Computed values

r2SCAN meta-GGA gives Mg substituting for Ga in ZnInGaO4 (indium gallium zinc oxide) [No. 160] (ordered structure, -1 charge state) an off-center displacement of Mg of 0.02 Å.
HSE06 hybrid DFT predicts that Si substituting for La in A-lanthanum oxide (energetically preferred configuration in each charge state) (remark: not checked against measurements) has a defect level E(+1/-1) − Ev, hydrostatic strain with ΔV/V₀ = -1.5% of 4.730 eV, a defect level E(+1/-1) − Ev, hydrostatic strain with ΔV/V₀ = +1.5% of 4.661 eV, a Fermi level above EV at which the stable charge state changes between +1 and -1, with -2% biaxial strain in the (001) plane of 4.945 eV, a Fermi level above EV at which the stable charge state changes between +1 and -1, with +2% biaxial strain in the (001) plane of 4.361 eV, a CTL (+1/-1) from the valence band edge at -1% strain, [100] uniaxial loading, most favourable orientation of 4.678 eV and a CTL (+1/-1) from the valence band edge at +1% strain, [100] uniaxial loading, most favourable orientation of 4.653 eV.
r2SCAN+rVV10 gives the etch step *HfF5 + *O + HF(g) + H2O(g) → *HfF5-F + *O-H + H2O(g) (HF splitting its H-F bond over HfF5 and O, with H2O as the proton's relay) on amorphous HfO2 with 6.7 F per nm² (at a site where one Hf atom starts bonded to F at 1.89, F at 2.06, F at 2.09, F at 2.15, F at 2.16, O at 1.96 Å, 1.19 nm² cell) (remark: one patch of a glass that a learned potential made; one site of one small amorphous model; the saddle may be that of another motion; the surface is metastable, as it has a lower form) a qTS(Hf) of the reacting atom (Bader) of 2.86 e and a qTS(F) of the reacting atom (Bader) of -0.77 e.
PBEsol+SOC + Landauer transport gives Sc at the Σ11 (113)[1-10] symmetric tilt grain boundary in fcc Ir (substituting for Ir, 8.16 solute atoms per nm²) (remark: the same calculation in r2SCAN missed its lab check on pure metals' clean boundaries; may not be converged) a solute-induced increase in specific grain boundary resistance of 0.92 fΩ m², an AR of 1.25 fΩ m², an electron reflection coefficient R (mean) of 70.7 % and a Landauer–Büttiker conductance per unit area of 0.5669 ×10¹⁵ S/m².
ωB97M-V without VV10//ωB97X-D3(BJ) gives gaseous CFBr2 (name: dibromofluoromethyl radical) (remark: not checked against measurements) an isotropic static electronic polarizability of 8.68 Å3.
RPBE ΔSCF on r2SCAN+rVV10 geometries predicts that a Cl atom (bonded to Si of the surface) of reacted TaCl5 (split into Cl3Ta (on Co and Si), Cl (on Si) and Cl (on Co and Si)) on adsorbate-free (111) surface of CoSi2 with Si/Co/Si as its top three atomic layers (coverage 0.91 × 10¹⁴ cm⁻²) (remark: its lab check passed, but had no case like this; other products may be lower) has a Cl 2p3/2 core-level binding energy (CLBE, Fermi-level reference, aligned to one measured peak) of 198.39 eV.
r2SCAN+rVV10 predicts that TiO2 in the anatase structure with Ti-site substitution of 6 Sn per 8 f.u. (a single unstressed quasi-random cell) (remark: this method missed its lab check; these methods wrongly put other TiO2 phases below rutile) has a total energy with respect to the rutile phase of 206.5 meV per formula unit.
rev-vdW-DF2//r2SCAN+rVV10 predicts that the reaction aniline → NHPh* + H* (by N-H scission) on hydroxylated monoclinic ZrO2(-111), with 4.5 bridging OH per nm² (1.33 nm² cell) (remark: r2SCAN+rVV10 missed its lab check on barriers; includes a rearrangement of the surface) has an activation energy Ea referenced to the adsorbed state of 0.90 eV.
PBE0-D3(BJ) predicts that gaseous [GaHCl2]2 has a μ of 0.03 D, a highest occupied molecular orbital (HOMO) energy of -9.08 eV, a computed energy difference between the LUMO and the HOMO of 7.80 eV, a zero point energy of 53.6 kJ/mol, a standard molar entropy at 298 K of 431 J/(mol K) and a harmonic frequency of the mode with the highest IR intensity of 275 cm-1.
harmonic transition-state theory on rev-vdW-DF2 gives the surface reaction CHCO_ads → CH_ads + CO_ads over Ru(10-11) (remark: this method missed its lab check on barriers) a log10 of the forward rate coefficient in s⁻¹ at 200 °C of 8.9, a log10 of the forward rate coefficient in s⁻¹ at 300 °C of 9.8, a log10 of the forward rate coefficient in s⁻¹ at 400 °C of 10.3 and a lg(k_rev/s⁻¹) at 300 °C, site-normalised, unit coverages of -2.0.
B2GP-PLYP-D3(BJ)//ωB97X-D3(BJ) predicts that the gas-phase dissociative electron attachment e⁻ + SnMe(vinyl) → SnMe⁻ + C2H3 (remark: not checked against measurements) has a thermochemical threshold at 0 K of 1.98 eV.
transition-state theory on rev-vdW-DF2//r2SCAN+rVV10 gives the etch step (*O)3SiCl + HF(g) + H2O(g) → (*O)2SiClF + *OH + H2O(g) (HF breaking the Si-O back bond, with H2O as the proton's relay) on (101) surface of α-cristobalite SiO2 with a single-silanol density of 4.9 nm⁻² (A_cell = 1.63 nm²) (remark: r2SCAN+rVV10 missed its lab check on barriers; a higher saddle may lie on the way; a lower path may exist) a log10(k/s⁻¹) for barrier crossing from the adsorbed state at 25 °C of -15.1, a log10(k/s⁻¹) for barrier crossing from the adsorbed state at 250 °C of -3.5 and a log10(k/s⁻¹) for barrier crossing from the adsorbed state at 600 °C of 2.5.
PBEsol on HSE06 geometries predicts that Mn substituting for Si in 4H-silicon carbide [No. 186] (4H polytype, charge -2, spin 5/2, on the hexagonal site of Si, about C3v symmetry, nucleus: C with 4 Si at 1.87 to 1.91 Å, 4.79 Å from the atom with the most spin, mean of 3 alike) has a ¹³C isotropic hyperfine parameter a_iso of 1.82 MHz, a ¹³C anisotropic hyperfine parameter b (A∥ = a + 2b) of 0.25 MHz and a Voronoi atomic spin population ρ of 0.007 electrons.
optB88-vdW//rev-vdW-DF2 predicts that Al(N(CH3)2)Cl2 adspecies on the (110) surface of Al/Ni-terminated NiAl (remark: the same calculation in rev-vdW-DF2 missed its lab check) has an Ead (negative = bound) of -2.26 eV and a formation energy w.r.t. Al(s) + CH4(g) + NH3(g) + HCl(g) + H2(g) of -3.10 eV.
HISS gives self-trapped holes (a peroxide at charge +2) in amorphous Ga-Zn oxide (Ga:Zn = 5:1) (on atoms within a few Å of an O site at the top of the valence band, originally bonded to Zn at 1.89 Å, Ga at 1.90 Å, Zn at 1.95 Å, Fermi level at the conduction band minimum, against the perfect film) (remark: a learned potential made the glass; not checked against measurements, and a related check on crystals missed; one site in one model) a formation energy at charge +2 of 5.99 eV.
r2SCAN-D4//ωB97X-D3(BJ) predicts that the gas-phase ion-pair formation e⁻ + ZrCp(NH2) → Zr(NH2)⁺ + Cp⁻ + e⁻ (remark: not checked against measurements) has a thermochemical threshold at 0 K of 8.75 eV.